Q: What does LDA give for PtNi2 [P2_1/m, No. 11] (spins ferromagnetic)?
A: The average volume per atom is 11.8 Å³ per atom.